We ran DFT (r2SCAN) on In3Pd2Ti3 (P-62m, #189) and found that its average volume of titanium atoms by Bader partitioning is 11.6 Å3, its average volume of palladium atoms by Bader partitioning is 21.3 Å3 and its average volume of indium atoms by Bader partitioning is 22.6 Å3. When Cu2GeNiO4 (P2/m, #10) is calculated with r2SCAN+U, the elastic stiffness constant C44 is 30.5 GPa, the elastic stiffness constant C55 is 33.9 GPa, the elastic stiffness constant C66 is 85.7 GPa, the elastic stiffness constant C15 is 1.1 GPa, the elastic stiffness constant C25 is 0.0 GPa and the elastic stiffness constant C35 is -7.4 GPa. When F7PbTa (P21/m, #11) is calculated with DFT (r2SCAN), the incompressibility is 55 GPa. When Mg2Pt3Zr (P4/mmm, #123) is calculated with DFT (r2SCAN), the bare plasma frequency ωpl is 4.82 eV, the root-mean-square Fermi velocity is 6.49 ×10⁵ m/s, the product of resistivity and mean free path is 14.9 ×10⁻¹⁶ Ω m², the minimum plasma frequency is 4.75 eV, the max. plasma freq. is 4.96 eV and the figure of merit ρλ along the optimal transport axis is 13.8 ×10⁻¹⁶ Ω m². When Ru6Ga5Ge (Cmmm) is calculated with DFT (r2SCAN), the distance between the nearest ruthenium and gallium atoms is 2.57 Å and the distance between the nearest ruthenium and germanium atoms is 2.57 Å. We ran r2SCAN+rVV10 on Cs4B2S5 (Cm) and found that its distance between the nearest boron and sulfur atoms is 1.79 Å and its distance between the nearest cesium and sulfur atoms is 3.29 Å. When Hf3Ir2Mn (P4/mmm, #123) is calculated with DFT (r2SCAN), the ρλ product along the least favorable axis is 27.8 ×10⁻¹⁶ Ω m². We ran r2SCAN+U on FeIrO5 (P-1, #2) and found that its theoretical Eg^SOC is 0.00 eV. We ran DFT (r2SCAN) on LaCuIn4 (Cmcm) and found that its cell volume per atom is 23.8 Å^3/atom. We ran DFT (r2SCAN) on GaLa3Si2 (Pnma, #62) and found that its n(La 5d) per atom summed over filled states is 2.2, its band center ε_5d − EF of occupied La states is -1.73 eV, its n(La 4f) per atom summed over filled states is 0.1, its band center ε_4f − EF of occupied La states is -1.41 eV, its n(Ga 4s) per atom summed over filled states is 1.0 and its band center ε_4s − EF of occupied Ga states is -6.90 eV. When Ni3Zn5 (I4/mmm, #139) is calculated with DFT (r2SCAN), the abs. cross section per particle volume (small sphere in water, 400–700 nm) is 19 μm²/μm³ and the abs. cross section per particle volume (small sphere in water, 700–1350 nm) is 4.6 μm²/μm³. When YBCO-247 (Ba4Y2Cu7O15) is calculated with DFT (r2SCAN), the Ba 5d contribution to N(EF) in states per eV per Ba atom is 0.013, the Y 4d contribution to N(EF) in states per eV per Y atom is 0.008, the Cu 3d contribution to N(EF) in states per eV per Cu atom is 0.29 and the O 2p contribution to N(EF) in states per eV per O atom is 0.16. We ran r2SCAN+rVV10 on O2Pt (R-3m, #166) and found that its energy offset between the first and second valence bands is 1.37 eV. We ran DFT (r2SCAN) on Au4La2MgSn (P-3m1, #164) and found that its bare conduction-electron plasma energy Ep is 3.87 eV, its lowest bare plasma energy over all polarisations is 3.23 eV, its energy of the lowest plasmon mode is 11.94 eV, its LSPR quality factor −ε′/ε″ (λ = 633 nm) is 0.22, its percentage of solar radiation absorbed by an opaque slab is 41 % and its T_lum (film thickness 10 nm) is 33 %. We ran DFT (r2SCAN) on Fe4NbZr5 (P4/mmm, #123) and found that its Vzz at the Nb nucleus is 1.46 ×10²¹ V/m², its asymmetry parameter of the electric field gradient at Nb is 0.00, its Nb quadrupolar coupling constant CQ (absolute value) is 11.3 MHz and its highest nuclear quadrupole resonance frequency of niobium is 1.88 MHz. We ran hybrid DFT (HSE06) on O3RaTc (P63/mmc, #194) and found that its theoretical energy gap is 3.03 eV.